At the PBEsol level, ZrFePd₄ (space group F4̄3m) shows a magnetic moment per atom of 0.53 Bohr magnetons per atom. At the PBEsol level, RuCo₂Ni₂Al₅ (space group Amm2) shows a magnetic moment per atom of 0.03 Bohr magnetons per atom. At the HSE06 level, NaPrO₂ (space group I4₁/amd) shows a magnetic moment per atom of 0.50 Bohr magnetons per atom. At the optPBE-vdW level, ordered CoIn₀.₂Al₀.₈(101) (space group P4/mmm) (11.1-Å-thick slab) shows a magnetic moment per atom of 0.21 Bohr magnetons per atom. At the OFR2 level, CoPt₈ (space group I4/mmm) shows a magnetic moment per atom of 0.39 Bohr magnetons per atom. According to WC, VNi₂Al₃(110) (space group P4/mmm) (5.9-Å-thick slab) (remark: doubtful) has a magnetic moment per atom of 0.18 Bohr magnetons per atom. According to HSE06, Hf₂CoN₂(001) (space group I4/mmm) (5.8-Å-thick slab) has a magnetic moment per atom of 0.18 Bohr magnetons per atom. At the r2SCAN level, CrCo₃ (space group P6₃/mmc) (remark: doubtful) shows a magnetic moment per atom of 0.28 Bohr magnetons per atom. At the PBEsol level, Fe₃AlGe(101̄1) (space group R3̄m) (4.2-Å-thick slab) shows a magnetic moment per atom of 1.11 Bohr magnetons per atom. According to optPBE-vdW, RhCo₂(100) (space group P4/nmm) (10.3-Å-thick slab) has a magnetic moment per atom of 1.19 Bohr magnetons per atom. At the HSE12 level, Fe₁₀Si(100) (space group C2/m) (14.9-Å-thick slab) shows a magnetic moment per atom of 2.64 Bohr magnetons per atom. At the LDA level, CeSbTe (space group P4/nmm) shows a magnetic moment per atom of 0.19 Bohr magnetons per atom. At the r2SCAN level, TiCoNi6 (space group P4/mmm) shows a magnetic moment per atom of 0.53 Bohr magnetons per atom. At the mBEEF level, a (010) film of Fe2CoPt3 (about 11 Å thick ({110} on the underlying tetragonal axes), with Ru for the outermost Fe) shows a magnetic moment per atom of 1.44 Bohr magnetons per atom. At the PBEsol level, Ca₂VO₄ (space group Pbam) shows a magnetic moment per atom of 0.14 Bohr magnetons per atom. At the HSE06 level, Ti₂ZrMoS₈ (space group C2/m) shows a magnetic moment per atom of 0.17 Bohr magnetons per atom. According to r2SCAN-L, CrTi₂NbN₄ (space group P2/m) has a magnetic moment per atom of 0.25 Bohr magnetons per atom. At the r2SCAN level, a (010)-oriented surface of sanguite (potassium copper trichloride) (13.7-Å-thick slab) (remark: not the ground state) shows a magnetic moment per atom of 0.20 Bohr magnetons per atom. At the PBEsol level, a slab cut parallel to the (110) plane of CrTi₂Te₄ (approximately 7 Å thick, indexed in the ordered unit cell, with S on the outermost Te sites) shows a magnetic moment per atom of 0.53 Bohr magnetons per atom. At the LDA level, Mg₂MnI₃Br₃ (space group P1) shows a magnetic moment per atom of 0.56 Bohr magnetons per atom. According to r2SCAN, DyAl3 (space group Pm-3m) has a magnetic moment per atom of 1.17 Bohr magnetons per atom. According to HSEsol, VSn₂(0001) (space group P6₄22) (9.7-Å-thick slab) has a magnetic moment per atom of 0.80 Bohr magnetons per atom. At the HSE06 level, Ru₄FeGa₅(110) (space group P4/mmm) (8.4-Å-thick slab) shows a magnetic moment per atom of 0.39 Bohr magnetons per atom. At the HSE06 level, La₃FeC₃ (space group Cmcm) shows a magnetic moment per atom of 0.26 Bohr magnetons per atom.